Simulation summary

Q: What does r2SCAN+rVV10 give for a top Hf atom (originally bonded to 4 O and 3 Cl) carrying 3 HCOO (the surface has 3 Cl fewer) on chlorinated monoclinic HfO2(-111), with 9.2 Cl per nm² (1.31 nm² cell) (remark: includes the strain of a crowded layer)?
A: The Bader charge of the Hf atom is 2.68 e, the total Bader charge of the ligands is -2.14 e, the outward displacement of the Hf atom is 2.53 Å, the length of the Hf atom's shortest bond to the surface is 2.05 Å and the number of the Hf atom's remaining bonds to the surface is 3.